First-principles data

A C atom (in CH3; bonded to 3 H, and to 3 Co of the surface) of the adsorbed product of the step AlMe3 → AlMe2* + Me* on uncovered (0001) face of cobalt (coverage = 1.19/nm2) was studied in r²SCAN on r²SCAN+rVV10 geometries (remark: the product may have lower forms), where its Bader effective charge of carbon in the ground state equals -0.40 e, its final-state Bader charge of C, including the core-hole charge equals -1.24 e and its ΔN_Bader of the adsorbate (core-hole state minus ground state, overestimates charge transfer) equals 0.66. A C atom (bonded to H and 2 C, and to Ge of the surface) of intact adsorbed pyrrole on bare Ge(100) in the p(2×2) buckled-dimer reconstruction (coverage = 0.78/nm2) was studied in r²SCAN on r²SCAN+rVV10 geometries, where its Bader effective charge of carbon in the ground state equals -0.15 e, its final-state Bader charge of C, including the core-hole charge equals -1.28 e and its ΔN_Bader of the adsorbate (core-hole state minus ground state, overestimates charge transfer) equals 0.34. A C atom (bonded to 3 H and Si; one of 3 alike) of intact adsorbed SiMe3Cl on bare Cu2O(111) (coverage 0.81 per nm²) was studied in r²SCAN on r²SCAN+rVV10 geometries (remark: another termination may be more stable; the surface is metastable, as it has a lower form; includes a rearrangement of the slab; at best metastable, as a reacted form is lower), where its Bader effective charge of carbon in the ground state equals -0.81 e, its final-state Bader charge of C, including the core-hole charge equals -1.45 e, its ΔN_Bader of the adsorbate (core-hole state minus ground state, overestimates charge transfer) equals 0.12 and its CLS_max − CLS_min for C 1s over like atoms (initial state) equals 0.31 eV. An As–B defect pair (AsSi–BSi) in 4H-silicon carbide (4H polytype, charge 0, on the Si site with 4 C at 1.88 to 1.89 Å and the Si site with 4 C at 1.89 to 1.90 Å, atom: C with 1 B at 1.77 Å, 2 Si at 1.90 to 1.91 Å and 1 As at 1.93 Å, 1.8 Å from the defect) was studied in r2SCAN, where its ground-state partial charge on carbon from Bader analysis equals -2.07 e and its Bader charge difference Δq of C (defective minus pristine crystal) equals 0.66 e. A C atom (in a molecule with no bond to the surface; bonded to O and 2 C; one of 2 alike) of intact adsorbed 2,2,6,6-tetramethyl-3,5-heptanedione (enol) on β-Si3N4(0001) termination carrying 6.0 NH2 + 6.0 NH per nm² (coverage = 0.67/nm2) was studied in r²SCAN on r²SCAN+rVV10 geometries, where its Bader effective charge of carbon in the ground state equals 0.83 e. A C atom (in a molecule with no bond to the surface; bonded to 4 C; one of 2 alike) of intact adsorbed 2,2,6,6-tetramethyl-3,5-heptanedione (enol) on α-cristobalite SiO2(101) surface with 2.4 OSi(CH3)3 and 2.4 OH groups per nm² (coverage = 0.61/nm2) was studied in r²SCAN on r²SCAN+rVV10 geometries (remark: one of several forms of this termination), where its Bader effective charge of carbon in the ground state equals 0.07 e, its final-state Bader charge of C, including the core-hole charge equals -0.99 e, its ΔN_Bader of the adsorbate (core-hole state minus ground state, overestimates charge transfer) equals 0.06 and its CLS_max − CLS_min for C 1s over like atoms (initial state) equals 0.32 eV. A C atom (in C6H18N3Sn; bonded to 3 H and N; one of 6 alike) of reacted Sn(NMe2)4 (split into C6H18N3Sn (on Cu) and C2H6N (on Cu)) on bare Cu(100) (coverage 0.99 per nm²) was studied in r²SCAN on r²SCAN+rVV10 geometries (remark: other products may be lower), where its Bader effective charge of carbon in the ground state equals 0.38 e, its final-state Bader charge of C, including the core-hole charge equals -0.75 e, its ΔN_Bader of the adsorbate (core-hole state minus ground state, overestimates charge transfer) equals 0.60 and its CLS_max − CLS_min for C 1s over like atoms (initial state) equals 0.41 eV. A C atom (bonded to 3 H and Si; one of 2 alike) of intact adsorbed SiMe2(NMe2)2 on clean (101)-oriented anatase-type TiO2 surface (coverage = 0.86/nm2) was studied in r²SCAN on r²SCAN+rVV10 geometries, where its Bader effective charge of carbon in the ground state equals -0.73 e, its final-state Bader charge of C, including the core-hole charge equals -1.41 e, its ΔN_Bader of the adsorbate (core-hole state minus ground state, overestimates charge transfer) equals 0.10 and its CLS_max − CLS_min for C 1s over like atoms (initial state) equals 0.29 eV.